DFT results

[BLYP] Hf2VMo3Si3 (space group Amm2) (remark: doubtful: it includes the strain energy of another functional's geometry): formation enthalpy = -0.33 eV atom⁻¹
[HSE06] Zr2Ru3PdSi3 (space group Amm2) (remark: doubtful: it includes the strain energy of another functional's geometry): formation enthalpy = -0.90 eV atom⁻¹
[PET-OMat-S (machine-learned potential)] Ti2CrAg (space group P4/mmm): formation enthalpy = -0.04 eV atom⁻¹
[PBEsol] MoCoNi2Si5 (space group I-4m2): formation enthalpy = -0.38 eV atom⁻¹
[LDA] SrHfB2C2 (space group P-3m1) (remark: doubtful: it includes the strain energy of another functional's geometry): formation enthalpy = -0.34 eV atom⁻¹
[PBEsol] Rb3NbSe2Te2 (space group Fmm2): formation enthalpy = -0.91 eV atom⁻¹
[PBEsol] Zr4NbGa3 (space group I4/mcm): formation enthalpy = -0.55 eV atom⁻¹
[HSE06] Cd2Hg4S5Te (space group P3): formation enthalpy = -0.38 eV atom⁻¹
[PBEsol] molybdenum digermanide (space group P6222): formation enthalpy = -0.22 eV atom⁻¹
[PBEsol] TiW2NbO8 (space group Imm2): formation enthalpy = -2.41 eV atom⁻¹
[HSE06] Co2Ni2Cu (space group P-3m1) (remark: doubtful: it includes the strain energy of another functional's geometry): formation enthalpy = -0.01 eV atom⁻¹
[r2SCAN] Ba2Rh (space group P42/mnm): formation enthalpy = -0.17 eV atom⁻¹
[r2SCAN] PbSnSe2 (space group Cmmm): formation enthalpy = -0.54 eV atom⁻¹
[r2SCAN] Ta2VFe (space group P4/mmm) (remark: doubtful: it includes the strain energy of another functional's geometry): formation enthalpy = -0.04 eV atom⁻¹
[r2SCAN+rVV10] Pb2CdS3 (space group Imm2) (remark: doubtful: it includes the strain energy of another functional's geometry): formation enthalpy = -0.72 eV atom⁻¹
[PBEsol] LaMn2SiN (space group Cmcm) (remark: not the ground state): formation enthalpy = -0.80 eV atom⁻¹